Computed values

According to PET-OMat-S (machine-learned potential), Ga2AlBSb4 [#156] has an elastic tensor component C44 of 26.38 GPa, a Hill-averaged Poisson ratio of 0.258, an empirically estimated Vickers hardness of 4.512 GPa, a longitudinal sound velocity vl (polycrystalline) of 4.244 km/s, a transverse sound velocity vt of the polycrystalline aggregate of 2.423 km/s and a Debye characteristic temperature from elastic data of 266.9 K. According to PET-MAD-S 1.6+D3(BJ) (machine-learned potential), Ag2CdZrS4 [#121] has an elastic tensor component C44 of 8.31 GPa, a Hill-averaged Poisson ratio of 0.433, a longitudinal sound velocity vl (polycrystalline) of 3.920 km/s, a transverse sound velocity vt of the polycrystalline aggregate of 1.348 km/s and a Debye characteristic temperature from elastic data of 157.9 K.